Calculated properties

Within r²SCAN+rVV10, Pca2₁ Hf0.75Zr0.25O2 with 6.25% Gd on cation sites, compensated by vacancies on 1.56% of O sites (fully relaxed, one Hf23Zr7Gd2O63 special quasirandom structure (SQS), single-domain, x_1 along the long axis and x_3 along P, with P referenced to fluorite) (remark: not checked against measurements) is found to have a d33 of -2.5 pm/V, a d31 of -1.9 pm/V, a d32 of -2.4 pm/V, a d15 of -2.3 pm/V, a d24 of 7.1 pm/V and a clamped-film piezoelectric coefficient d33,f along c of -3.89 pm/V.

the aqueous cleavage of the Ti-N bond of Ti(NH2)3-NHTi(NH2)3 (a cluster model of a nitrogen-rich nitride of Ti) by water (hydrolysis pathway, in pure water, 3 extra water molecules treated explicitly) was studied in ωB97M-V/SMD//B3LYP-D4 (remark: this method missed its lab check; includes the metal's uptake of water; the metal may hold too few waters; forms with a further bridge, which can be much lower, were left out), where its electronic energy of the reactant complex relative to the isolated reactants equals -491.8 kJ mol⁻¹ and its electronic energy of the Ti–N bond-breaking TS with respect to the isolated reactants equals -460.3 kJ mol⁻¹.

Ta on Ga's site in zinc-blende GaAs in F-43m (charge +1, 1 unpaired electron, no free-carrier scattering, 1e20 defects/cm³) was studied in HSE06 (partly with r²SCAN force constants) + T-matrix and Boltzmann transport (remark: the same calculation in r2SCAN missed its lab check on dopants that give free carriers; the defect's scattering is probably a little low; leaves out scattering by the defect's spin or reorientation; from a small supercell, whose images affect the defect strongly; rough, as its distortion may be an artifact of one k-point; the force constants are rough), where its lattice contribution to thermal conductivity at 300 K including boundary scattering with L_b = 20 nm equals 5.34 W m⁻¹ K⁻¹, its lattice contribution to thermal conductivity at 300 K including boundary scattering with L_b = 100 nm equals 9.80 W m⁻¹ K⁻¹ and its lattice contribution to thermal conductivity at 300 K including boundary scattering with L_b = 1000 nm equals 15.6 W m⁻¹ K⁻¹.

Si–Si bond scission in SiH3-SiH3 (Si cluster model) by aqueous OH⁻ (without additional explicit water molecules, etchant 1 mol L⁻¹, associative route) was studied in ωB97M-V/C-PCM//B3LYP-D4 (remark: this method missed its lab check; with so few waters the separated reactants lie too high, so the etchant seems too reactive), where its reactant-complex free energy at 25 °C, referenced to the free reactants equals 17.5 kJ mol⁻¹, its free-energy difference at 25 °C (first intermediate, an adduct, minus separated reactants) equals -48.2 kJ mol⁻¹, its ΔG(IM2) relative to isolated reactants (bond cleaved, new group on central atom, T = 25 °C) equals -68.6 kJ mol⁻¹, its G(TS3, H transfer) − G(isolated reactants) at 25 °C equals -54.7 kJ mol⁻¹ and its Gibbs free energy of the product complex relative to the separated reactants at 25 °C equals -118.7 kJ mol⁻¹.